LAK gives K2AgBr5 (I4mm) a directionally averaged hole effective mass (harmonic mean) of 0.337 m_0.